single Ru adatom on hydroxylated monoclinic HfO2(-111), with 2.3 terminal OH and 2.3 bridging OH per nm², non-reacted adsorption configuration | PBEsol (remark: the same calculation in r2SCAN+rVV10 missed its lab check; the intact adatom is only metastable) | E_bind vs. free atom (> 0 if bound) 3.20 eV